At the HSE06 ΔSCF on r2SCAN+rVV10 geometries level, a C atom (bonded to 3 H and N; one of 6 alike) of intact adsorbed SiH(NMe2)3 on clean Si(100)-p(2×2) with buckled dimers (θ = 0.85 nm⁻²) (remark: not checked against measurements; at best metastable, as a reacted form is lower) shows an EB(C 1s) − EB(C 1s, C bonded to 3 H and N in gas-phase SiH(NMe2)3) of 1.53 eV. According to HSE06 on r2SCAN geometries, an O atom (neighbours Ga at 1.90 Å (which has 4 O), Zn at 1.96 Å (3 O), Zn at 2.11 Å (5 O), In at 2.14 Å (5 O); 2.59 Å from the defect) at an O vacancy holding one H (charge +1; as H on metal; the missing O was bonded to 2 In and 2 Zn; nearest metals Zn at 2.0 Å, In at 2.1 Å, In at 2.4 Å, Zn at 2.6 Å and Zn at 3.1 Å) in amorphous In-Ga-Zn-O (In:Ga:Zn = 3:1:1) (remark: such values missed their lab check; a learned potential made the glass) has a C_Q (e²qQ/h) of ¹⁷O of 2.79 MHz and an electric-field-gradient (EFG) asymmetry η of 0.26. At the r2SCAN on r2SCAN+rVV10 geometries level, a Pca2_1 HfO2 (111) slab in vacuum (3 cation layers) (polarization along c, per 45 Å² cell: 4 H2O on each side, 1 H⁺ removed from the positive side and added to the negative side) (remark: not checked against measurements; some molecules are loosely bound and turn easily; sensitive to the arrangement of H) shows a ΔE_vac (P+ surface minus P− surface) of 0.87 eV. According to RPBE on rescaled r2SCAN geometries, interstitial H paired with interstitial O in aluminum (#225) (periodic simulation cell of 108 sites) (remark: not checked against measurements; takes r2SCAN's k-mesh correction, which is too large for this functional) has an E_bind for the most energetically favourable geometry found (positive if bound) of 0.108 eV. According to scalar-relativistic MP2, an isolated neutral Na–Cu atom pair (lowest state found, head-on (180° c.m. scattering), c.m. energies) (remark: not checked against measurements) has a distance of closest approach at 3000 eV of 0.2814 Å. At the rev-vdW-DF2 level, the reaction Al(CH3)* + H* → Al* + CH4* on Al-terminated γ-TiAl(110) shows an Al-C separation at the saddle point for the dissociating bond of 2.17 Å, a dTS(C-H), forming bond of 1.48 Å, a magnitude of the imaginary frequency at the transition state in the rigid-slab approximation of 1371 cm⁻¹ and an E_ZPE(TS) − E_ZPE(IS) of -0.04 eV. According to HSE06 on r2SCAN geometries, the nearest metal to an H on metal at an O vacancy holding one H (charge +1) in amorphous In-Ga-Zn-O (In:Ga:Zn = 10:1:1) (remark: such values missed their lab check, which had only other elements; a learned potential made the glass) has a site-averaged magnitude of C_Q for ¹¹⁵In (11 sites with In in that position) of 179 MHz, a ¹¹⁵In C_Q magnitude (min. of 11 In sites) of 68 MHz, a largest absolute ¹¹⁵In quadrupole coupling constant C_Q among 11 sites where the atom is In of 336 MHz, a 1σ spread in the magnitude of C_Q(¹¹⁵In) across 11 In sites of 86 MHz, a size of the quadrupole coupling C_Q of ¹¹⁵In (mean over the 7 sites where it's bonded to 4 O and 1 H) of 202 MHz and a size of the quadrupole coupling C_Q of ¹¹⁵In (mean over the 3 sites where it's bonded to 5 O and 1 H) of 161 MHz. At the rev-vdW-DF2 level, the fragmentation of adsorbed CHCN into CH and CN adspecies on Si-terminated NiSi2(111) (remark: this method missed its lab check) shows an activation energy (Ea) relative to the adsorbed reactant state of 1.81 eV. According to ωB97M-V//r2SCAN+rVV10, RuO4 adsorbed on a full inhibitor layer of butyltrihydroxysilane (bound by Si(nBu)(OH)3 → SiC4H11O3* + H*; 2.8 per nm²) on methyl-terminated amorphous SiO2 with residual OH (2.8 Si-CH3 and 1.4 OH per nm²), a model of SiOCH (simulation cell cross-section 1.45 nm²) (remark: not checked against measurements; one patch of a glass that a learned potential made; the slab may have a lower form) has an adsorption energy for molecular (undissociated) adsorption, negative if favorable of -0.51 eV. According to ωB97M-V without VV10//ωB97X-D3(BJ), gaseous SnCp (name: (cyclopentadienyl)tin) has a dipole moment of 0.39 D. According to HSE06, a pair made of H at an interstitial site and Cl incorporated on the O sublattice (H_i–Cl_O) in monoclinic zirconium oxide (lowest-energy configuration for each charge state) (remark: not checked against measurements) has an ε(+2/0) − E_VBM at ΔV/V = -1.5% (hydrostatic) of 3.853 eV, an ε(+2/0) − E_VBM at ΔV/V = +1.5% (hydrostatic) of 3.859 eV, a (+2/0) charge transition level above the VBM at -2% biaxial strain in the (001) plane of 3.857 eV, a (+2/0) charge transition level above the VBM at +2% biaxial strain in the (001) plane of 3.863 eV, a (+2/0) charge transition level above the VBM at -1% strain under uniaxial stress along [100] of 3.873 eV and a (+2/0) charge transition level above the VBM at +1% strain under uniaxial stress along [100] of 3.812 eV. According to r²SCAN, a Zn atom (bonded to 4 O; 3.69 Å from the defect) at interstitial H (charge -1; as H on metal; nearest metals Zn at 1.7 Å, Zn at 1.8 Å, In at 2.1 Å, Zn at 3.1 Å and Zn at 3.7 Å) in amorphous InZnO_x (In/Zn = 1/2) (remark: not checked against measurements; a learned potential made the glass; usually not the lowest form at this charge; without the cell's charged background, about 0.2 eV higher per unit of positive charge; with the core hole its sign may differ) has a Zn 1s binding energy shift in the initial-state approximation, relative to the Zn mean in the pristine film of 0.56 eV and a Zn 1s BE shift (initial state only, same atom, defective minus pristine) of -0.07 eV. According to r²SCAN, a freestanding 3.04-nm-thick (110)-oriented thin film of nickel monoaluminide (#221) (slab of 15 atomic layers, ordered O adlayer (8.6 atoms/nm²) on the top surface, 300 K, transport along [1-10]) (remark: not checked against measurements) has a Sharvin conductance per unit width of 23.9 G₀/nm, a ballistic conductance per unit cross-sectional area of 0.610 ×10¹⁵ S/m², a bulk-normalized ballistic conductance per area of 0.594, a CRTA conductivity divided by the bulk value at identical τ of 0.452 and a ballistic conductance ratio G/G_clean (same crystallographic direction) of 0.682. At the rev-vdW-DF2 level, single-atom P adsorbate on the mixed Al+Sc termination of Al3Sc(111) shows a shortest P–Al bond length between adsorbate and surface of 2.37 Å and a shortest P–Sc bond length between adsorbate and surface of 3.24 Å. According to r2SCAN+rVV10, a pristine free-standing h-BN monolayer with one Se atom on its surface (at its landing spot on the sheet) has an absolute height relative to the sheet midplane of 2.16 Å, a Bader charge on Se of -0.20 e, a magnetic moment in the PAW sphere of Se of 0.00 μB, a shortest distance between the guest Se and the N atoms of the sheet of 2.04 Å, a largest sheet-atom displacement of 0.34 Å and a total m_spin of 0.00 Bohr magnetons. According to r2SCAN+rVV10, the band of the Ge-H stretch of GeH bonded to three Ge (9 modes per cell) on H–Ge(111) (one Ge–H bond per surface Ge) (supercell cross-section 1.2 nm²) has a harmonic vibrational frequency (intensity-weighted average) of 2057 cm⁻¹, a 0→1 transition wavenumber (Morse oscillator estimate) of 1976 cm⁻¹ and a harmonic frequency with H replaced by D of 1464 cm⁻¹.